Calculated properties

Calculations on Ga8Se5S3 (space group P3m1) (at 2 GPa) with evGW0@PBEsol yield a computed VBM–CBM gap of 1.80 eV.